First-principles data

When C6H4O2N2 in P-1 is calculated with r2SCAN + spin-orbit coupling, the spin-orbit-induced spin splitting in the valence band is 0.00 meV, the valence-band linear Rashba/Dresselhaus spin-splitting coefficient is 0.00 eV Å, the CB spin splitting is 0.00 meV and the linear spin-splitting coefficient of the conduction band is 0.00 eV Å.
When BaAg2SnTe3S in P1 is calculated with r2SCAN + spin-orbit coupling, the spin-orbit-induced spin splitting in the valence band is 45 meV, the valence-band linear Rashba/Dresselhaus spin-splitting coefficient is 0.57 eV Å, the CB spin splitting is 23 meV and the linear spin-splitting coefficient of the conduction band is 0.62 eV Å.